DFT results

Q: What does r2SCAN+rVV10 give for the (20-21) surface plane of hexagonal BiInO2 [#194]?
A: The surface energy is 1.0 J/m2.

Task: estimate the r²SCAN result for the (20-21) surface plane of hexagonal Os3Ta [#194].
Answer: surface energy 3.0 J/m2

Task: estimate the r²SCAN result for the (211) surface plane of A15 GeV3.
Answer: surface energy 2.2 J/m2

Task: estimate the r²SCAN result for the (131) surface plane of monoclinic CaO6Sr5 [#12].
Answer: surface energy 0.6 J/m2

Q: What does r²SCAN give for the (10-11) surface plane of hexagonal titanium monosulfide [#187]?
A: The surface energy is 1.6 J/m2.

Q: What does GGA-PBEsol give for the (111) surface plane of orthorhombic Au3LaSr [#63]?
A: The surface energy is 0.8 J/m2.

Q: What does r²SCAN give for the (101) surface of BaAg2In5 [Immm]?
A: The surface energy is 0.6 J/m2.

Task: estimate the r²SCAN result for the (110) surface plane of orthorhombic Hg2S3Zn [#36].
Answer: surface energy 0.3 J/m2

Task: estimate the r²SCAN result for the (111) surface plane of cubic BNi6Sc2 [#225].
Answer: surface energy 1.8 J/m2

Q: What does r²SCAN give for the (110) surface plane of orthorhombic B4HfTa2 [#71]?
A: The surface energy is 3.3 J/m2.

Task: estimate the r²SCAN result for the (01-12) surface plane of rhombohedral CoFe3Ga [#166].
Answer: surface energy 2.4 J/m2

Task: estimate the r²SCAN result for the (001) surface plane of orthorhombic IrMn5 [#65].
Answer: surface energy 2.1 J/m2

Q: What does r²SCAN give for the (010) surface plane of orthorhombic CdCu2GeSe2Te2 [#42]?
A: The surface energy is 0.4 J/m2.

Task: estimate the r²SCAN result for the (10-11) surface plane of rhombohedral BaMnO24Sr7Ti7 [#160].
Answer: surface energy 1.3 J/m2

Task: estimate the r²SCAN result for the (130) surface plane of orthorhombic Co3Mn5 [#65].
Answer: surface energy 2.3 J/m2

Task: estimate the r²SCAN result for the (001) surface plane of farringtonite magnesium phosphate [#14].
Answer: surface energy 1.0 J/m2

Task: estimate the r²SCAN result for the (010) surface plane of orthorhombic Co2Ga5Nd [#71] (ISPIN = 1).
Answer: surface energy 1.3 J/m2

Task: estimate the r²SCAN result for the (100) surface of Sc4Pt7Ga6 [Im-3m].
Answer: surface energy 1.8 J/m2

Task: estimate the r²SCAN result for the (001) surface of Pd6Au5Ge [Immm].
Answer: surface energy 1.3 J/m2

Q: What does r²SCAN give for the (010) surface plane of monoclinic Bi5KS8 [#8]?
A: The surface energy is 0.4 J/m2.

Task: estimate the r²SCAN result for the (110) surface plane of cubic sodium oxide [#225].
Answer: surface energy 0.6 J/m2

Task: estimate the r²SCAN result for the (213) surface plane of tetragonal ordered BeSn0.5Ge0.5P2 [#82].
Answer: surface energy 1.1 J/m2

Q: What does r²SCAN give for the (121) surface of MgCrVO4 [Imma] (remark: may be polar)?
A: The surface energy is 1.8 J/m2.

Q: What does r2SCAN+rVV10 give for the (10-11) surface plane of trigonal CuS2Sc [#156] (remark: may be polar)?
A: The surface energy is 0.8 J/m2.